r²SCAN gives a neutral missing Mo atom (v_Mo) in Cr1 Mo3 (Pm3̄n, cubic) (calculated in a cell of 32 atoms) a mean outward shift of the defect site's first shell of neighbours of -0.037 Å and a largest shift of a host atom of 0.155 Å.
r²SCAN predicts that a neutral missing Al atom (v_Al) (site 3 of 5) in Al5 As4 Ga3 P4 (R3m, rhombohedral) (calculated in a cell of 48 atoms) has a mean outward shift of the defect site's first shell of neighbours of 0.050 Å and a largest shift of a host atom of 0.082 Å.